DFT results

the reaction NH3* + Cl* → NH2* + HCl* on Al-terminated Al3Ta(110) by r2SCAN+rVV10//rev-vdW-DF2 (remark: not checked against measurements) → reaction energy (each species adsorbed separately) 1.07 eV
amorphous Si3N4 surface terminated with 4.3 NH2 and 4.3 NH groups per nm², band of the Si-N stretch of NH bonded to two Si (mixed with the rock of NH2 bonded to Si; bend of NH bonded to two Si; one mode per cell), in-plane cell area of 1.2 nm² by GGA-PBEsol (remark: not checked against measurements; one small patch, and a learned potential made the glass; less sure, as it couples to atoms that were held; rough, from few k-points) → infrared intensity (per cell, summed over both in-plane directions) 140 km/mol
Cl-capped (001) face of silicon with 2×1 periodicity, band of the symmetric Si-Cl stretch of Cl bonded to Si (mixed with the Ge-Si stretch of Si bonded to three Cl and Ge; skeletal bend at Si bonded to three Cl and Ge; one mode per cell) at the reacting site after the step SiCl2(g) + Cl* → SiCl3* (at a surface Ge atom next to Ge), in-plane cell area of 2.4 nm² by rev-vdW-DF2 (remark: the product may have lower forms) → mean length of the stretching bonds 2.052 Å
fifth transition state in the aqueous cleavage of the Si-N bond of Si(CH3)(NH2)2-NHSiH3 (a cluster model of SiCN) by HF, 3 further explicit waters, etchant at 1 mol/L, associative path; at this point: H transfer by ωB97M-V/SMD//B3LYP-D4 → Si-N Wiberg bond order (bond to the leaving group) 0.51, intrinsic atomic orbital charge on the central Si 1.69 e, intrinsic atomic orbital charge on the leaving N -1.03 e
gas-phase reaction Zn(OtBu)2 + NH3 → Zn(NH2)(OtBu) + tBuOH by r2SCAN-D4//PBE0-D3(BJ) (remark: not checked against measurements) → reaction enthalpy at 298 K 22.4 kJ/mol
Al/Ir-terminated IrAl(110) with one Ir atom 0.3 Å below the surface replaced by Ag by rev-vdW-DF2 (remark: this method missed its lab check on pure metals) → substitution energy (Ag taken from solid Ag, Ir returned to solid Ir) 0.66 eV, segregation energy (from the like site 4.4 Å deep, negative if this site is favored) -1.50 eV
monoclinic zirconia, carbon–hydrogen defect pair (C_O–H_i), q = 0, S = 1/2, 3-fold coordinated O site with a mean Zr–O distance of 2.09 Å, approximate C1 symmetry by PBEsol on HSE06 geometries (remark: this charge is never the stable one) → net spin on all the C atoms 0.63 electrons, net spin on all the H atoms 0.06 electrons, net spin on all the O atoms 0.22 electrons, net spin on all the Zr atoms 0.09 electrons
non-crystalline Si4O5N2, one HCl molecule, min.-energy site, 1 cell, d(center–nearest atom) = 3.14 Å in pristine glass, min. contact d(H···O) = 1.89 Å by r2SCAN+rVV10 (remark: not checked against measurements; a learned potential made the glass; for the intact gas, which may also react with the glass) → solution energy (from the free gas, negative if bound) -0.48 eV, zero-point correction to the solution energy 0.05 eV
the reaction CH3C* → CH3* + C* on Si-terminated NbSi2(10-12) by RPBE//rev-vdW-DF2 (remark: not checked against measurements) → reaction energy (each species adsorbed separately) 0.46 eV
CH4* on Si-terminated PtSi(011) (setting with b < a < c) by rev-vdW-DF2 (remark: this method missed its lab check) → adsorption energy (negative if bound) -0.14 eV
(001) slab of Hf0.5Zr0.5O2 in the monoclinic P21/c phase between shorted Mo(110) capacitor plates, 8 cation planes thick, ordered alloy, clamped to the polar phase's lattice, twofold axis a along the polar phase's long axis, bcc Mo strained to fit the film, abrupt single-domain model by HSE06 band edges on the r2SCAN+rVV10 line-up (remark: this method missed its lab check) → electron barrier (mean of both interfaces) 1.46 eV, hole barrier (mean of both interfaces) 4.00 eV
a-HfO2 with an OH site density of 6.7 sites/nm², reaction O-H* + Ru(PhEt)(Et-chd) → O-Ru(PhEt)(Et-chd·H)* (Ru(PhEt)(Et-chd) = (1-ethyl-1,4-cyclohexadiene)(ethylbenzene)ruthenium), A = 1.19 nm² per cell by ωB97M-V//r2SCAN+rVV10 (remark: r2SCAN+rVV10 missed its lab check on barriers; a lower path may exist; a structure isn't fully relaxed; crowded by its periodic images; one patch of a glass that a learned potential made) → activation barrier (from the adsorbed state) 1.42 eV, transition-state energy (relative to the separated reactants) -0.12 eV